PBEsol gives a (110) film of MgSc3Ir2 (about 9 Å thick (on the ordered crystal's own axes), with Rh for the outermost Ir) a mean distance to the nearest neighbour of 2.716 Å, a height between the outermost atoms of 6.870 Å and a distance from a replaced site to the nearest atom of the rest of the film of 2.598 Å. r²SCAN+rVV10 gives a Na atom occupying an In lattice site (Na_In) in CrVO4-type VInO₄ (on 1 of 6 sublattice sites) a substitution energy of 4.7 eV.